Compound & Case & Theory & Remark & log₁₀ of the uptake-rate ratio of TaN(100) to SiO$_2$ at 150 °C & log₁₀ of the uptake-rate ratio of TaN(100) to SiO$_2$ at 250 °C & log₁₀ of the uptake-rate ratio of TaN(100) to SiO$_2$ at 350 °C \\
\hline
bare cubic TaN(100), distorted versus amorphous SiO2 with 4.1 OH per nm² & initial uptake of bis(2,4-dimethylpentadienyl)ruthenium with no inhibitor, gas-phase precursor at a pressure of 10 Pa & transition-state theory on rev-vdW-DF2//r²SCAN+rVV10 (no better than guessing on published processes) & this method missed its lab check on sticking probabilities; first steps on ideal surfaces, not a film's selectivity; one patch of a glass that a learned potential made; the slab has a lower form; this approach missed its lab check on selectivity; uptake on SiO2 is rough; uptake on TaN(100) may be too high & 9.5 & 8.4 & 7.9 \\